First-principles data

Crystal	Symmetry	Functional	Remark	SF, summed over both spins [Å⁻²]	⟨vF⟩ [×10⁵ m/s]	Density of states at the Fermi level [states/(eV atom)]
epsilon-dititanium nitride	-	HSE06	not checked against measurements	23.7	5.13	0.364
C15 Al2La	-	RPBE	not checked against measurements	18.8	4.23	0.724
half-Heusler MgCuSn	-	LAK	not checked against measurements	28.6	11.2	0.323
intermetallic Li2Pd	P6/mmm	LAK	not checked against measurements; the lattice has imaginary phonons at 295 K in one or more functionals	24.4	9.63	0.228